At the DFT (r2SCAN) level, CuPt4Ir3 in P4/mmm (at the lattice parameters of Co3Pt4Cu) shows a density of states within about 0.2 eV of the Fermi energy of 1.160 states/eV per atom, a G_H of 154.8 GPa, a polycrystalline Young's modulus (Hill) of 414.0 GPa, a C11 of 618.3 GPa, a C12 of 305.4 GPa and a C13 of 358.9 GPa. According to MACE-MPA-0 (machine-learned potential), TiZrHf2O8 in P-42m has a mean atomic volume of 11.0 Å³ per atom. According to hybrid DFT (HSE06), NiIr2 in P-3m1 (+0.75% equibiaxial strain in (11-20)) has a calculated band gap of 0.00 eV. At the DFT (r2SCAN) level, Pb2Sn2AsSb3 in C2/m shows a mean atomic volume of 28.9 Å³ per atom. At the HSE06@PBE level, LaLuO3 (lanthanum lutetium oxide) in P3m1 shows a calculated band gap of 5.97 eV. When LaLuO3 (perovskite, Pnma) is measured, the optical gap is 5.6 eV. At the SevenNet-0 (machine-learned potential) level, Cu4AgIr2 in R3m shows a C44 of 28.24 GPa, a Poisson's ratio (Voigt–Reuss–Hill average) of 0.381, a polycrystalline P-wave velocity of 4.045 km/s, a polycrystalline shear wave velocity of 1.775 km/s and a Debye temperature (elastic) of 249.1 K. At the DFT (r2SCAN) level, MoZr2Si2 in P4/mbm shows an optical reflectivity at a wavelength of 589 nm of 52.62 %, a refractive index at 589 nm of 3.700, a k at 589 nm of 3.025, a refractive index at 193 nm of 2.336 and a k at 193 nm of 2.169. According to rev-vdW-DF2, SiH4 (monosilane) in C2/c has a mean atomic volume of 12.5 Å³ per atom. At the rVV10 level, Ti2Br5Cl in Amm2 shows a G_H of 10.34 GPa, a polycrystalline Young's modulus (Hill) of 25.95 GPa, a Poisson's ratio (Voigt–Reuss–Hill average) of 0.254 and a density of states within about 0.2 eV of the Fermi energy of 0.799 states/eV per atom. At the DFT (PBEsol) level, PtCoFeMn in I-4m2 (remark: not the ground state) shows a mass per unit volume of 13.00 g/cm3, a mean NN distance of 2.535 Å, an a of 3.586 Å, a cell length c of 7.250 Å and an average distance from the Pt site to its 12 nearest neighbors of 2.545 Å. According to DFT (r2SCAN), AgLaO3 in Pm-3m (at the lattice parameters of LaCuO3) has a mean NN distance of 2.081 Å and an average distance from the Ag site to its 6 nearest neighbors of 1.921 Å. According to DFT (LDA), γ-GeTe in Pnma (at 4 GPa) (remark: doubtful: so small a gap may close between the k-points) has a strong-absorption onset (α = 10 μm⁻¹) of 0.396 eV, an optical reflectivity at a wavelength of 589 nm of 81.28 %, a refractive index at 589 nm of 2.737, a k at 589 nm of 6.673, a refractive index at 193 nm of 1.705 and a k at 193 nm of 2.280. Experimentally, GeTe (R3m) at ambient pressure has a refractive index of 6 (polycrystal, 298 K, zero-frequency limit, electronic part only).